Calculated properties

A sheet of PbI2 was studied in GGA-PBEsol, where its average electron effective mass equals 0.25 mₑ.
ilmenite-type LiTaO3 (R-3) was studied in GGA-PBE, where its average electron effective mass equals 2.94 mₑ.